Simulation summary

| Crystal | Theory | Nearest C neighbor distance at the minimum-energy binding site [Å] | Vertical distance above the outermost atom of the clean surface, at the minimum-energy site [Å] | net Bader charge at the lowest-energy adsorption site [e] | Absolute Hirshfeld spin moment of the adatom at its most stable site [Bohr magnetons] |
|---|---|---|---|---|---|
| a single Ni adatom on graphene | r2SCAN+rVV10 | 2.09 | 1.51 | 0.49 | 0.00 |